Formula & Case & Method & Remark & ΔE$_B$(O 1s) with respect to the pristine-film O average [eV] \\
\hline
am-InGaZnO$_4$ & O atom (neighbours Zn at 1.95 Å (which has 6 O), Ga at 1.95 Å (6 O), Zn at 2.00 Å (5 O), In at 2.17 Å (7 O)), pristine, quenched model 7 & LAK ΔSCF on r²SCAN geometries & not checked against measurements; a learned potential made the glass & -0.85 \\